Formula & Functional & Remark & Schottky barrier Φn [eV] & Schottky barrier Φp [eV] \\
\hline
L10 NbIr(110) contact to cubic InP(110) & r2SCAN+rVV10 with HSE06 band edges & this method failed a lab check: a barrier's change between two metals on one substrate & 0.298 & 1.08 \\